G0W0@PBE gives trigonal SrBi$_2$O$_6$ [P-31m, no. 162] (at the r²SCAN equilibrium geometry) a calculated minimum direct energy gap of 3.07 eV. DD-r2SCANH with spin-orbit coupling gives orthorhombic CsPbI$_2$Br [Pnma, no. 62] (geometry: r2SCAN-rVV10) a calculated minimum direct energy gap of 1.94 eV.